## hexagonal GaP, phosphorus-site vacancy (V_P)
DD-RSH-CAM results
remark: further charges may be stable
(-/+) charge transition level above the VBM: 1.16 eV
(-/+) charge transition level below the CBM: 1.13 eV
(3-/-) charge transition level above the VBM: 1.88 eV
(3-/-) charge transition level below the CBM: 0.42 eV

## HgCd3S4 (P-43m), interstitial H
r²SCAN+rVV10 with HSE06 band edges results
(0/+) charge transition level above the VBM: 1.65 eV
(0/+) charge transition level below the CBM: 0.01 eV

## Si2N2O (Cmc21), vacancy–oxygen defect pair (V_Si–O_N)
hybrid DFT (HSE06) results
remark: O_N–v_Si can rearrange into a lower defect
(0/+) charge transition level above the VBM: 1.35 eV
(0/+) charge transition level below the CBM: 5.26 eV
(-/0) charge transition level above the VBM: 1.99 eV
(-/0) charge transition level below the CBM: 4.62 eV
(2-/-) charge transition level above the VBM: 3.13 eV
(2-/-) charge transition level below the CBM: 3.47 eV

## Ca5B3O9F (Cm), oxygen interstitial (O_i)
hybrid DFT (HSE06) results
(0/+) charge transition level above the VBM: 0.34 eV
(0/+) charge transition level below the CBM: 5.70 eV
(2-/0) charge transition level above the VBM: 2.29 eV
(2-/0) charge transition level below the CBM: 3.75 eV